caesium calcium iodide (CsCaI3) in Cmcm, tellurium replacing iodine (Te_I) (5-fold site), on 1 of 18 sublattice sites
functional: r2SCAN
cell spin magnetic moment: 1 μB
maximum spin magnetic moment on a single atom: 0.644 μB